With r2SCAN+rVV10, we obtain for a surface Hf atom (bonded to 6 O, and to N of the adsorbate; 1.1 Å below the adsorbate-free surface's top heavy atom) beside intact adsorbed pyridine on hydroxylated monoclinic HfO2(001), with 7.6 bridging OH per nm² (coverage 0.95 per nm²) a shortest Hf–O bond length of 2.00 angstrom, a longest Hf–O bond length of 2.25 angstrom and a r(Hf_surf–N_ads) of 2.42 angstrom.